| Crystal | Space group | Case | Theory | Remark | Result |
|---|---|---|---|---|---|
| fcc Ca | Fm-3m, cubic | - | TASK | not checked against measurements | product ρλ of resistivity and mean free path (constant mean free path) 16.5 ×10⁻¹⁶ Ω m² |
| hexagonal Hg | P6/mmm, hexagonal | r2SCAN structure | r2SCAN | the lattice has imaginary phonons at 295 K in one or more functionals | product ρλ of resistivity and mean free path (constant mean free path, along a) 27.7 ×10⁻¹⁶ Ω m²; product ρλ of resistivity and mean free path (constant mean free path, along c) 40.1 ×10⁻¹⁶ Ω m²; product ρλ of resistivity and mean free path (constant mean free path, from the conductivity's mean over directions) 30.9 ×10⁻¹⁶ Ω m² |
| B2 YRh | - | r2SCAN structure | r2SCAN | - | product ρλ of resistivity and mean free path (constant mean free path) 14.6 ×10⁻¹⁶ Ω m² |
| HfCuSi2 | P4/nmm | r2SCAN structure | PBEsol | - | product ρλ of resistivity and mean free path (constant mean free path, along a) 13.1 ×10⁻¹⁶ Ω m²; product ρλ of resistivity and mean free path (constant mean free path, along c) 20.6 ×10⁻¹⁶ Ω m²; product ρλ of resistivity and mean free path (constant mean free path, from the conductivity's mean over directions) 14.9 ×10⁻¹⁶ Ω m² |
| orthorhombic Ir1 Nb1 | Pmma, orthorhombic | r2SCAN structure, axes b < c < a | HSE06 | - | product ρλ of resistivity and mean free path (constant mean free path, along a) 11.3 ×10⁻¹⁶ Ω m²; product ρλ of resistivity and mean free path (constant mean free path, along b) 6.68 ×10⁻¹⁶ Ω m²; product ρλ of resistivity and mean free path (constant mean free path, along c) 9.03 ×10⁻¹⁶ Ω m²; product ρλ of resistivity and mean free path (constant mean free path, from the conductivity's mean over directions) 8.60 ×10⁻¹⁶ Ω m² |
| tetragonal Au4 In2 K1 | I4/mcm, tetragonal | r2SCAN structure | r²SCAN + SOC | - | product ρλ of resistivity and mean free path (constant mean free path, along a) 31.5 ×10⁻¹⁶ Ω m²; product ρλ of resistivity and mean free path (constant mean free path, along c) 11.1 ×10⁻¹⁶ Ω m²; product ρλ of resistivity and mean free path (constant mean free path, from the conductivity's mean over directions) 19.5 ×10⁻¹⁶ Ω m² |
| hexagonal Pb1 Se2 Ta1 | P-6m2, hexagonal | r2SCAN structure | PBEsol | the lattice has imaginary phonons at 295 K in one or more functionals | product ρλ of resistivity and mean free path (constant mean free path, along a) 14.8 ×10⁻¹⁶ Ω m²; product ρλ of resistivity and mean free path (constant mean free path, along c) 52.0 ×10⁻¹⁶ Ω m²; product ρλ of resistivity and mean free path (constant mean free path, from the conductivity's mean over directions) 19.5 ×10⁻¹⁶ Ω m² |
| tetragonal Si1 Zr2 | I4/mcm, tetragonal | - | TASK | not checked against measurements | product ρλ of resistivity and mean free path (constant mean free path, along a) 30.1 ×10⁻¹⁶ Ω m²; product ρλ of resistivity and mean free path (constant mean free path, along c) 11.3 ×10⁻¹⁶ Ω m²; product ρλ of resistivity and mean free path (constant mean free path, averaged over directions) 19.4 ×10⁻¹⁶ Ω m² |
| half-Heusler MgCuSb | - | r2SCAN structure | r²SCAN + SOC | - | product ρλ of resistivity and mean free path (constant mean free path) 64.7 ×10⁻¹⁶ Ω m² |
| LaNi2Ge2 | I4/mmm | r2SCAN structure | PBEsol | - | product ρλ of resistivity and mean free path (constant mean free path, along a) 12.1 ×10⁻¹⁶ Ω m²; product ρλ of resistivity and mean free path (constant mean free path, along c) 9.48 ×10⁻¹⁶ Ω m²; product ρλ of resistivity and mean free path (constant mean free path, from the conductivity's mean over directions) 11.1 ×10⁻¹⁶ Ω m² |
| tetragonal Ca1 Ge2 Pt2 | P4/nmm, tetragonal | r2SCAN structure | LAK | - | product ρλ of resistivity and mean free path (constant mean free path, along a) 9.81 ×10⁻¹⁶ Ω m²; product ρλ of resistivity and mean free path (constant mean free path, along c) 93.5 ×10⁻¹⁶ Ω m²; product ρλ of resistivity and mean free path (constant mean free path, from the conductivity's mean over directions) 14.0 ×10⁻¹⁶ Ω m² |
| SrCu | P63/mmc | r2SCAN structure | r2SCAN | without dispersion, so weakly bound layers or chains may lie too far apart | product ρλ of resistivity and mean free path (constant mean free path, along a) 19.9 ×10⁻¹⁶ Ω m²; product ρλ of resistivity and mean free path (constant mean free path, along c) 19.6 ×10⁻¹⁶ Ω m²; product ρλ of resistivity and mean free path (constant mean free path, from the conductivity's mean over directions) 19.8 ×10⁻¹⁶ Ω m² |
| orthorhombic Pd1 Si1 Zr1 | Pnma, orthorhombic | r2SCAN structure, axes b < a < c | r2SCAN | - | product ρλ of resistivity and mean free path (constant mean free path, along a) 169 ×10⁻¹⁶ Ω m²; product ρλ of resistivity and mean free path (constant mean free path, along b) 114 ×10⁻¹⁶ Ω m²; product ρλ of resistivity and mean free path (constant mean free path, along c) 182 ×10⁻¹⁶ Ω m²; product ρλ of resistivity and mean free path (constant mean free path, from the conductivity's mean over directions) 149 ×10⁻¹⁶ Ω m² |
| tetragonal Al2 Ba1 Ge2 | I4/mmm, tetragonal | r2SCAN structure | PBEsol | - | product ρλ of resistivity and mean free path (constant mean free path, along a) 36.3 ×10⁻¹⁶ Ω m²; product ρλ of resistivity and mean free path (constant mean free path, along c) 42.9 ×10⁻¹⁶ Ω m²; product ρλ of resistivity and mean free path (constant mean free path, from the conductivity's mean over directions) 38.3 ×10⁻¹⁶ Ω m² |
| hexagonal B2 Ru3 Y1 | P6/mmm, hexagonal | r2SCAN structure | PBEsol | - | product ρλ of resistivity and mean free path (constant mean free path, along a) 13.2 ×10⁻¹⁶ Ω m²; product ρλ of resistivity and mean free path (constant mean free path, along c) 8.81 ×10⁻¹⁶ Ω m²; product ρλ of resistivity and mean free path (constant mean free path, from the conductivity's mean over directions) 11.3 ×10⁻¹⁶ Ω m² |
| tetragonal Ga3 Ta5 | I4/mcm, tetragonal | r2SCAN structure | HSE06 | - | product ρλ of resistivity and mean free path (constant mean free path, along a) 33.8 ×10⁻¹⁶ Ω m²; product ρλ of resistivity and mean free path (constant mean free path, along c) 13.3 ×10⁻¹⁶ Ω m²; product ρλ of resistivity and mean free path (constant mean free path, from the conductivity's mean over directions) 22.3 ×10⁻¹⁶ Ω m² |
| orthorhombic Rh1 Sn2 | Cmce, orthorhombic | r2SCAN structure, axes b < c < a | r²SCAN + SOC | - | product ρλ of resistivity and mean free path (constant mean free path, along a) 74.9 ×10⁻¹⁶ Ω m²; product ρλ of resistivity and mean free path (constant mean free path, along b) 16.9 ×10⁻¹⁶ Ω m²; product ρλ of resistivity and mean free path (constant mean free path, along c) 16.8 ×10⁻¹⁶ Ω m²; product ρλ of resistivity and mean free path (constant mean free path, from the conductivity's mean over directions) 22.7 ×10⁻¹⁶ Ω m² |
| L21 ScAu2In | - | r2SCAN structure | r2SCAN | - | product ρλ of resistivity and mean free path (constant mean free path) 11.2 ×10⁻¹⁶ Ω m² |
| tetragonal Co1 Ga5 Lu1 | P4/mmm, tetragonal | r2SCAN structure | r2SCAN | - | product ρλ of resistivity and mean free path (constant mean free path, along a) 13.8 ×10⁻¹⁶ Ω m²; product ρλ of resistivity and mean free path (constant mean free path, along c) 26.4 ×10⁻¹⁶ Ω m²; product ρλ of resistivity and mean free path (constant mean free path, from the conductivity's mean over directions) 16.4 ×10⁻¹⁶ Ω m² |
| β-brass (CuZn) | Pm-3m | r2SCAN structure | LAK | - | product ρλ of resistivity and mean free path (constant mean free path) 7.18 ×10⁻¹⁶ Ω m² |
| TiP-type ZrAs | P63/mmc, hexagonal | r2SCAN structure | PBEsol | - | product ρλ of resistivity and mean free path (constant mean free path, along a) 24.8 ×10⁻¹⁶ Ω m²; product ρλ of resistivity and mean free path (constant mean free path, along c) 39.1 ×10⁻¹⁶ Ω m²; product ρλ of resistivity and mean free path (constant mean free path, from the conductivity's mean over directions) 28.3 ×10⁻¹⁶ Ω m² |
| hexagonal La1 Pd1 Sb1 | P63/mmc, hexagonal | r2SCAN structure | r2SCAN | without dispersion, so weakly bound layers or chains may lie too far apart; its Fermi surface is small, so slight doping could change this greatly | product ρλ of resistivity and mean free path (constant mean free path, along a) 118 ×10⁻¹⁶ Ω m²; product ρλ of resistivity and mean free path (constant mean free path, along c) 330 ×10⁻¹⁶ Ω m²; product ρλ of resistivity and mean free path (constant mean free path, from the conductivity's mean over directions) 150 ×10⁻¹⁶ Ω m² |
| Mg3Pd | P63cm | r2SCAN structure | LAK | - | product ρλ of resistivity and mean free path (constant mean free path, along a) 13.6 ×10⁻¹⁶ Ω m²; product ρλ of resistivity and mean free path (constant mean free path, along c) 11.7 ×10⁻¹⁶ Ω m²; product ρλ of resistivity and mean free path (constant mean free path, from the conductivity's mean over directions) 12.9 ×10⁻¹⁶ Ω m² |
| tetragonal Ca1 P2 Pd2 | I4/mmm, tetragonal | - | r2SCAN | not checked against measurements | product ρλ of resistivity and mean free path (constant mean free path, along a) 16.3 ×10⁻¹⁶ Ω m²; product ρλ of resistivity and mean free path (constant mean free path, along c) 9.63 ×10⁻¹⁶ Ω m²; product ρλ of resistivity and mean free path (constant mean free path, averaged over directions) 13.2 ×10⁻¹⁶ Ω m² |